Calculated properties

[r2SCAN meta-GGA] La6NbO12 (space group R-3, No. 148): magnetic polarization J = 0.038 T, spin polarization at the Fermi level = -100 %